Simulation summary

Compound & Symmetry & System & Theory & Remark & Result \\
\hline
monoclinic HfO2(001) on amorphous SiO2 & - & O atom (bonded to 4 Hf at 2.11 to 2.19 Å; 3.1 Å from the defect's centre; 2.7 Å into the monoclinic HfO2 from the interface) at an O vacancy (charge -2; 3.5 Å into the monoclinic HfO2 from the interface) in a stack & PBEsol ΔSCF on HSE06 geometries & atoms' shifts narrowly missed their lab check; one small model of the interface & O 1s core-level shift relative to the same atom in the defect-free structure -0.57 eV; initial-state contribution to the O 1s core-level shift relative to the same atom without the defect -0.48 eV; final-state component of the O 1s CLS vs. the same atom in the defect-free cell -0.09 eV \\
the reaction CH3OH* → CH2OH* + H* on Ru(0001) precovered with 11.8 F per nm² & - & 1.02 nm² cell & rev-vdW-DF2 & this method missed its lab check on clean surfaces' barriers; the barrier may be too high, as the path starts above the reactants' lowest state; any barrier to entering the layer is left out & transition-state energy relative to the gas-phase reactant 0.02 eV \\
single Mo adatom at a close-packed step of Ag(100) & - & - & r2SCAN+rVV10 & the adatom is metastable, as it's lower once it enters or rearranges the surface & shortest distance to an Ag atom at the bottom of the step 2.85 angstrom; q_B at the foot of the step 0.42 e; Hirshfeld local magnetic moment magnitude at the bottom of the step 4.28 μ_B \\
β-Si3N4(0001) with 6.0 surface NH2 and 6.0 surface NH species per square nanometre & - & reaction N-H* + VCl4 → N-VCl3* + HCl (first ligand exchange), lateral cell area of 1.50 nm² & HSE06-D3(BJ)//r2SCAN+rVV10 & not checked against measurements; other bonds change too & E_rxn (separated products vs. separated reactants) -0.52 eV; E_rxn with the gaseous product still adsorbed, relative to the separated reactants -1.40 eV; desorption energy of the gas-phase product 0.89 eV \\
NH adlayer on the Ir(100) surface & - & lateral cell area: 1.19 nm² & rev-vdW-DF2 & the surface itself rearranges; lies above a mixture of thinner and denser layers in rev-vdW-DF2 & mean energy of formation per adsorbate from NH3(g) and H2(g) at 9.2 per nm² 0.16 eV \\
cubic Y2O3 & Ia-3 & Al on Y's site next to interstitial H, charge 0, spin 1/2, on the Y site with 6 O at a mean 2.28 Å, about C1 symmetry, nucleus: O with 4 Y at 2.24 to 2.30 Å and 1 H at 2.45 Å, 2.45 Å from the atom with the most spin & PBEsol on HSE06 geometries & this charge is never the stable one & ¹⁷O A_iso -7.19 MHz; A_dip(¹⁷O) (A∥ = A_iso + 2A_dip) -5.80 MHz; eQV_zz/h at the ¹⁷O nucleus 0.97 MHz; net unpaired spin inside the atomic Voronoi polyhedron 0.035 electrons \\
Nb atom occupying an W site in amorphous W39Si23N38 & - & mean of the per-site values & RPBE on r2SCAN geometries & not checked against measurements; a learned potential made the glass; sites were chosen for an easy hop of the host's atom & binding energy to a neighboring W vacancy (positive = attractive) -0.13 eV; vacancy exchange barrier with a neighboring W vacancy 1.18 eV; vacancy-hop activation energy relative to W self-diffusion (migration barrier difference minus binding energy) 0.00 eV \\
rutile TiO2 with 1 Ti replaced by Pb and 2 by Ta in a supercell of 16 formula units & - & space group P1, fully optimized lattice, most stable atomic arrangement found & r2SCAN+rVV10 & not checked against measurements; the rutile cell can't hold a distortion that may lower it & oxygen character of the valence-band-edge states 0.43; lead character of the valence-band-edge states 0.34; titanium character of the valence-band-edge states 0.21; relative contribution of Ti orbitals to the CB edge 0.92; relative contribution of O orbitals to the CB edge 0.06 \\
monoclinic ZrO2 & P21/c & Nb on Zr's site next to Y on Zr's site, in its lowest form at each charge & HSEsol & not checked against measurements & algebraically smallest eigenvalue of P_ij, the elastic dipole tensor, in the 0 charge state (positive if the crystal expands) 0.3 eV; intermediate eigenvalue of the elastic dipole tensor in charge state 0 (positive for lattice expansion) 2.2 eV; largest principal value of the elastic dipole tensor in charge state 0 (positive for lattice expansion) 4.9 eV \\
amorphous In-Ga mixed oxide with a molar In-to-Ga ratio of 3:1 & - & O atom (bonded to 3 In; 3.63 Å from the defect) at an O vacancy holding one H (charge +1; as H on metal; the missing O was bonded to 3 In and 1 Ga; nearest metals In at 2.1 Å, Ga at 2.2 Å, In at 2.2 Å, In at 2.5 Å and In at 3.4 Å) & LAK on r2SCAN geometries & such values missed their lab check; a learned potential made the glass & ¹⁷O C_Q 4.07 MHz \\
N-vacancy defect near the interface of pseudomorphically strained Al0.5Ga0.5N on GaN(0001) & - & GaN (0001) Ga-face against Al0.5Ga0.5N, interface 1, 3.5 Å into Al0.5Ga0.5N, site bonded to 2 Al + 2 Ga & HISS & one site in one model; shallow levels aren't counted & most stable defect charge state with the Fermi energy at the valence-band maximum of GaN 3 e; stable defect charge state at E_F = E_C of GaN 0.00 e \\
α-cristobalite SiO2(101) with 4.9 single silanols per nm² & - & band of the O-H stretch of hydrogen-bonded OH bonded to Si (one mode per cell) at the reacting site before the step O-Ru(EtCp)* + N2H4 → O-Ru(NHNH2)* + EtCpH (earlier: Ru(EtCp)(dmpd) binds at O-H and loses dmpd as Hdmpd; dmpd = 2,4-dimethylpentadienyl), 1.6 nm² cell & DFT (PBEsol) & not checked against measurements; another conformer than in r2SCAN+rVV10 & out-of-plane IR intensity per cell 39 km/mol \\
initially clean Si(111)-(2×2) adatom–rest-atom surface after adsorption of 10.4 F atoms per nm² & - & A = 1.53 nm² per surface cell & r2SCAN+rVV10 & a rebuilt layer, which a real surface needn't reach & mean QTAIM (Bader) atomic charge in the starting surface, surface Si subsequently bonded to 1 added F -0.02 e; post-modification mean Bader charge of surface Si bound to 1 added F 0.87 e; mean d(Si–Si) of intact back bonds, pre-modification, surface Si receiving 1 added F 2.388 angstrom; post-modification average Si–Si back-bond distance (unbroken bonds) at surface Si sites with 1 added F 2.347 angstrom \\
amorphous In-Zn oxide (In:Zn = 1:5) & - & H atom (of a hydroxyl; nearest O at 1.011 and 1.63 Å; its O has Zn at 1.95 Å (which has 4 O), Zn at 2.07 Å (4 O), Zn at 2.17 Å (4 O)) at interstitial H (charge +1; as a hydroxyl; nearest metals Zn at 2.3 Å, Zn at 2.4 Å, Zn at 2.8 Å, Zn at 2.8 Å and Zn at 2.8 Å) & DFT (r2SCAN) & such values missed their lab check, which had only other elements; a learned potential made the glass & ²H C_Q 0.169 MHz; η (EFG) 0.10 \\
amorphous In-Ga mixed oxide with a molar In-to-Ga ratio of 1:1 & - & In atom (bonded to 5 O; 3.27 Å from the defect) at an O vacancy holding two H (charge 0; as two H on metals; the missing O was bonded to 2 In and 2 Ga; nearest metals Ga at 2.2 Å, Ga at 2.2 Å, In at 2.3 Å, In at 2.8 Å and In at 3.4 Å) & HSE06 on r2SCAN geometries & such values missed their lab check, which had only other elements; a learned potential made the glass & ¹¹⁵In quadrupolar coupling constant C_Q -85 MHz \\
hydroxylated m-HfO2(-111) surface (OH coverage: 2.3 nm⁻² terminal, 2.3 nm⁻² bridging) & - & band of the antisymmetric deformation of CH3 bonded to Al (2 modes per cell) at the reacting site after the step O-H* + AlMe3 → O-AlMe2* + CH4, A_cell = 1.3 nm² & rev-vdW-DF2 & not checked against measurements; the product may have lower forms & out-of-plane IR intensity per cell 0.5 km/mol \\
amorphous InGaZnO_x (In/Ga/Zn molar ratio 5/1/3) & - & In atom (bonded to 6 O at 2.13 to 2.37 Å), quenched sample no. 6, free of defects & HSE06 on r2SCAN geometries & such values missed their lab check, which had only other elements; a learned potential made the glass; the sign means little, as η is near 1 & ¹¹⁵In quadrupolar coupling constant C_Q 101 MHz \\
dicobalt silicide & Pnma, No. 62 & randomly located silicon vacancy defects (V_Si), starting from ferromagnetic order, with defects on 19% of silicon positions, or 6.2 out of 100 sites in the crystal & DFT (PBEsol) & any ferromagnetism of this host is weak, and may not be real; not fully relaxed & electronic density of states at the Fermi energy, N(E_F) 1.0 states/(eV atom) \\
amorphous In-Zn oxide (In:Zn = 2:1) & - & In atom (bonded to 6 O at 2.03 to 2.61 Å), defect-free, quenched sample 8 & DFT (r2SCAN) & such values missed their lab check, which had only other elements; a learned potential made the glass & ¹¹⁵In quadrupolar coupling constant C_Q -283 MHz; η (EFG) 0.61 \\
amorphous organosilicate dielectric (SiCOH) containing one -CH3 group per silicon atom (simulated as Si22C22O33H66) & - & reaction Si-CH3 + H2S → Si-SH + CH4 of one molecule with one Si-CH3 bond, for one representative 1.85 Å Si–C bond, attacked Si coordinated by 3 O and 1 C, leaving C by 3 H and 1 Si, at 110°, 111° and 112° to the breaking bond & r2SCAN+rVV10 & the glass is a bond-switching model & theoretical band gap at Γ of the host cell before the molecule is added 5.91 eV; theoretical reactant-state energy gap of the cell at the Gamma point (molecule alongside) 5.01 eV; theoretical gamma-point energy gap of the simulation cell at the TS geometry 3.98 eV; theoretical product-state energy gap of the cell at the Gamma point 5.26 eV \\
Si0.5Ge0.5(100)-(2×1), with one F on each dimer atom & - & etch step (*Ge)GeF3 + *Ge-F → *Ge + *Ge + GeF4(g) (GeF4 leaving, with a neighbour's F; once the site has reacted with 2 F2), A = 1.22 nm² per surface cell & rev-vdW-DF2//r2SCAN+rVV10 & r2SCAN+rVV10 missed its lab check on desorption; one random arrangement of the alloy & energy of reaction with the products at infinite separation 1.22 eV; desorption energy of the volatile product 0.37 eV \\
wurtzite GaN & P63mc & Ca on Ga's site next to Mn on Ga's site, charge +1, spin 1, about Cs symmetry, nucleus: Ga with 4 N at 1.88 to 2.08 Å, 3.31 Å from the atom with the most spin, mean of 2 alike & r2SCAN on HSE06 geometries & the isotropic part lacks core polarization; in a test radical the isotropic part was over 25% off the all-electron value & Fermi contact term for ⁶⁹Ga 24.8 MHz; dipolar hyperfine coupling T(⁶⁹Ga) (A∥ = A_iso + 2T) 1.58 MHz \\
amorphous InGaZnO_x (In/Ga/Zn molar ratio 1/1/2) & - & Zn atom (bonded to 4 O; 3.79 Å from the defect) at an O vacancy (charge +2; the missing O was bonded to 2 In and 2 Zn; nearest metals Zn at 2.3 Å, In at 2.3 Å, In at 2.4 Å, Zn at 2.9 Å and Zn at 3.2 Å) & DFT (r2SCAN) & such values missed their lab check; a learned potential made the glass; includes a lasting rearrangement of the glass & QCC C_Q for Zn-67 -27.0 MHz; η (EFG) 0.86 \\
MgZnSe2 & P-4m2 & Ru on Zn's site, an ordered alloy & r2SCAN+rVV10 & - & net atomic charge of Ru from Bader analysis, defect charge state +2 0.59 e; net atomic charge of Ru from Bader analysis, defect charge state +1 0.58 e; net atomic charge of Ru from Bader analysis, defect charge state 0 0.65 e; net atomic charge of Ru from Bader analysis, defect charge state -1 0.35 e \\
HfO2/SiO2 on a (110)-oriented silicon substrate & - & Hf atom (bonded to 1 H at 1.84 Å and 5 O at 1.92 to 2.30 Å; bonded to the added H; 2.0 Å into the amorphous HfO2 from the SiO2/HfO2 interface nearest the channel's lower face) at interstitial H (charge -1; 0.3 Å into the amorphous HfO2 from the SiO2/HfO2 interface nearest the channel's lower face) in a stack & r2SCAN ΔSCF on HSE06 geometries & atoms' shifts narrowly missed their lab check; one small model of the interface; a final state kept from drawing electrons into an empty level; the frozen core made Hf's shifts 21% too large in test molecules & Hf 4f binding energy shift relative to the average inside the defect-free amorphous HfO2 -1.29 eV \\
Rh50Ti50 (amorphous) & - & generated by melt quenching & DFT (PBEsol) & a learned potential made the glass & density 8.34 g/cc \\
one extra Ag atom in amorphous SiC:H containing 42% H & - & charge state 0, averaged over cells & DD-PBE0 on r2SCAN geometries & not checked against measurements; the glass is a bond-switching model; charge or spin leaves the guest in some cells & barrier to diffuse 10 Å from its lowest-energy site 1.21 eV \\
Ru(CO)4 adsorbed on the CH3CH(CH2)CH3-precovered Al-terminated RuAl(100) surface (1.9 CH3CH(CH2)CH3/nm²) & - & lateral cell area: 1.07 nm² & optB88-vdW//rev-vdW-DF2 & the same calculation in rev-vdW-DF2 missed its lab check on clean surfaces; an adsorbed state may be short-lived; it may split as it lands & adsorption energy E_ads (negative = bound) -2.98 eV; coverage-induced change in adsorption energy from the clean surface (positive if weaker) 0.12 eV \\
nitrogen substituting for oxygen together with added fluorine near the amorphous HfO2/amorphous In2O3 interface & - & a-In2O3 side of interface 1, d = 5.5 Å & hybrid DFT (HSE06) & one site in one model; includes a wider rearrangement of the stack; an unsure charge correction; not checked against measurements & dissociation energy for release of a free F atom, defect charge q = +4 in both initial and final states 4.11 eV \\
β-phase Ga2O3(-201) with an amorphous Al2O3 overlayer & - & O atom (bonded to 3 Al at 1.77 to 1.92 Å; 3.2 Å from the defect's centre; 3.2 Å into the amorphous Al2O3 from the interface) at an O vacancy with added H (charge +1; 0.9 Å into the amorphous Al2O3 from the interface) in a stack & HSE06 ΔSCF & atoms' shifts narrowly missed their lab check; one small model of the interface; the glass has partly ordered & O 1s core-level shift relative to the same atom in the defect-free structure 0.65 eV \\
amorphous In-Ga mixed oxide with a molar In-to-Ga ratio of 2:1 & - & O atom (bonded to 4 In at 2.08 to 2.47 Å), quenched sample no. 8, free of defects & DFT (r2SCAN) & such values missed their lab check; a learned potential made the glass & ¹⁷O C_Q -1.71 MHz; η (EFG) 0.69 \\
Al2O3 on the As-terminated GaAs(001) surface & - & As atom (bonded to 2 Ga at 2.40 to 2.42 Å and 1 Al at 2.68 Å; 0.0 Å from the defect's centre; 0.7 Å into the GaAs from the interface) at an As dangling bond (backed by two Ga and one Al) (charge -1; 0.7 Å into the GaAs from the interface) in a stack & HSE06 ΔSCF & atoms' shifts narrowly missed their lab check; one small model of the interface & As 3d core-level shift relative to the same atom in the defect-free structure -1.09 eV \\